DFT results

Compound & Space group & System & Theory & Remark & Result & experimental value \\
\hline
(001) monoclinic BaPdIn surface & C2/m & film 5.7 angstroms in thickness & HISS & - & theoretical band gap E_g 0.00 eV & - \\
beta-CuB4O7 & - & Al-for-B substitution (AlB) (site 2 of 2), site fraction 1/16 & DD-RSH-CAM & doubtful & theoretical widest band gap in the vicinity of the Fermi level 8.894 eV & - \\
tetragonal EuRu2P2 & I4/mmm & - & PBEsol & - & density of states within about 0.4 eV of the Fermi energy 1.233 states/eV per atom; spin polarisation of the electronic states near the Fermi level 72.12 %; highest spin moment of any atom 6.675 Bohr magnetons & - \\
tetragonal Mg2ZrO4 & I41/amd & Na-for-Mg substitution (NaMg), site fraction 1/8 & r²SCAN & - & substitution energy E_sub 4.93 eV & - \\
(11-20) rhombohedral CsLi2BiBr6 surface & R-3 & film 10.4 angstroms in thickness & r²SCAN & - & conduction band minimum below the vacuum level 3.77 eV & - \\
tetragonal MgMn2Rh3 & P4/mmm & - & MACE-MPA-0 (machine-learned potential) & - & arithmetic mean of the Voigt and Reuss shear moduli 73.25 GPa; E_VRH 189.6 GPa; elastic constant C11 228.9 GPa; elastic constant C12 113.8 GPa; elastic constant C13 120.2 GPa; elastic constant C33 217.4 GPa & - \\
(110) orthorhombic Mg3Pd3Ga2 surface & Cmcm & film 7.7 angstroms in thickness & r2SCAN-L & doubtful: it includes the strain energy of another functional's geometry & surface formation energy 1.02 J m⁻² & - \\
(100) tetragonal FeCuAl surface & P4/nmm & film 7.3 angstroms in thickness & r²SCAN & - & nearest-neighbor distance averaged over all atoms 2.452 Å; z_max − z_min of the slab's atomic positions 5.939 Å; shortest interatomic contact 2.388 Å & - \\
monoclinic Mg5Rh6Sn & C2/m & neutral Rh-site vacancy (VRh) (next to 6 Mg and 2 Sn), relative to the pure elements, supercell of 36 atoms & PBEsol & - & defect formation enthalpy ΔH_f 1.12 eV & - \\
tetragonal MgS & P42/mnm & - & PET-MAD-S 1.6+D3(BJ) (machine-learned potential) & - & bulk modulus B 54 GPa & MgS (Fm-3m): bulk modulus 78.9 GPa \\
monoclinic TaSeS & Cm & - & rVV10 & - & crystal density 7.473 g cm⁻³; nearest-neighbor distance averaged over all atoms 2.536 Å; unit-cell parameter a 25.08 Å; cell length b 3.466 Å; c-axis lattice parameter 5.994 Å; β (conventional cell) 95.09 ° & - \\
tetragonal TaMo6 & I4/mmm & - & PBEsol & - & lowest Γ-point phonon frequency excluding acoustic modes (imaginary reported as negative) 84.85 1/cm & - \\
Ba3SrNb2O9 & P-3m1 & H substituting for O (6-fold site), 1 in 18 & LDA & doubtful & total magnetic moment per cell 0.315 Bohr magnetons; highest spin moment of any atom 0.088 Bohr magnetons & - \\
hexagonal Y3InN2 & P63/mmc & neutral Y on the In site (YIn), 36-atom supercell & HSE12s & - & density of states within about 0.4 eV of the Fermi energy 0.417 states/eV per atom & - \\
SrTe2 & Pnma & - & DD-RSH-CAM & - & theoretical widest band gap in the vicinity of the Fermi level 0.943 eV; theoretical occupied-unoccupied gap 0.943 eV & - \\
trigonal Ge2SSe & P3m1 & neutral S on the Se site (SSe) (site 1 of 3), relative to the pure elements, supercell of 48 atoms & HSE06 & doubtful: it includes the strain energy of another functional's geometry & defect formation enthalpy ΔH_f -0.04 eV & - \\